clean GaN(000-1)-2×2 with Ga adatoms, reaction SiH4(g) → SiH3* + H* (dissociative adsorption; SiH3 goes to the Ga adatom and H to the N rest atom) at an adatom and the nearest rest atom (bare Ga and bare N), 1.05 nm² cell by r2SCAN+rVV10 -> interatomic distance of the newly created Si-Ga bond in the reaction product 2.37 Å, interatomic distance of the newly created H-N bond in the reaction product 1.02 Å